DFT results

A neutral Zr interstitial in K3ZrNb2O9 (P-3m1) (30-atom cell) was studied in r2SCAN meta-GGA, where its largest shift of a host atom equals 1.542 Å. Within r2SCAN meta-GGA, neutral interstitial H in TiIrGe (Pnma) (24-atom cell) is found to have a largest shift of a host atom of 0.067 Å. Within r2SCAN meta-GGA, a neutral native Ca interstitial in Ca₃Mg₈La (R3m) (48-atom cell) is found to have a largest shift of a host atom of 0.970 Å. Within r2SCAN meta-GGA, neutral interstitial H in Sc₂PdGa₃ (P6₃/mmc) (36-atom cell) is found to have a largest shift of a host atom of 0.120 Å.